formula & space group & system & method & remark & q_max (stable charge states) [e] & lowest stable charge state [e] \\
\hline
AlSb & F-43m & interstitial Pt & HSE06 & a lower state may be missing; a charge may not be stable; a further charge may be stable; this method missed its lab check & 0.00 & -2 \\